CsCeP₂S₆ (P2₁/c) by r2SCAN+rVV10 → saturation magnetic polarisation J_s 0.022 T
Sc₆MnIr₅ (Cmmm) by r²SCAN → saturation magnetic polarisation J_s 0.24 T, P(E_F) 54 %